* argutite (GeO2), As-Si pair (AsGe–SiGe), charge state +1: r2SCAN meta-GGA (remark: such values missed their lab check) initial-state O 1s core-level binding-energy shift relative to the perfect crystal, averaged over 2 atoms 2.8 Å from the defect center 0.21 eV, initial-state O 1s core-level binding energy shift relative to the pristine crystal for an atom 2.9 Å from the defect center 0.83 eV, initial-state O 1s core-level binding energy shift relative to the pristine crystal for an atom 3.4 Å from the defect center 0.24 eV, initial-state O 1s core-level binding energy shift relative to the pristine crystal for an atom 3.5 Å from the defect center 0.79 eV, initial-state Ge 2p ΔBE referenced to the defect-free host (1 atom, distance to defect center 3.9 Å, algebraic minimum over 2 nonequivalent sites at that distance) 0.27 eV, initial-state ΔEB(Ge 2p) w.r.t. perfect crystal (one atom at r = 3.9 Å from defect center, higher-valued of 2 site types at this r) 0.45 eV
* the reaction SiH3Cl* → SiH3* + Cl* on Ni/Si-terminated NiSi(111) precovered with 0.6 iPr-dad per nm², 1.54 nm² cell, iPr-dad: 1,4-diisopropyl-1,4-diazabutadiene: rev-vdW-DF2 (remark: this method missed its lab check on clean surfaces' barriers; the saddle is mainly another motion than the bond's breaking; further bonds break past the saddle) reverse reaction barrier with respect to separately adsorbed products 1.55 eV, ETS relative to the gas-phase reactant -0.24 eV
* centrosymmetric orthorhombic (Pbcn) Hf0.75Zr0.25O2 with Gd dopants on 6.25% of the metal sites and dopant-compensating vacancies on 1.56% of the O sites, zero external stress, random alloy modelled by one Hf23Zr7Gd2O63 SQS: r2SCAN meta-GGA (remark: not checked against measurements) shortest lattice parameter of the pseudocubic cell 4.971 Å, intermediate pseudocubic lattice parameter 5.243 Å, pseudocubic long-axis length 5.738 Å
* 3C-CSi (F-43m), Mg-on-Si substitution (MgSi), 3C polytype, charge +1, spin 3/2, about Td symmetry, nucleus: Si with 4 C at 1.88 to 1.89 Å, 3.58 Å from the atom with the most spin, mean of 6 alike: r2SCAN on HSE06 geometries Voronoi atomic spin population ρ 0.000 electrons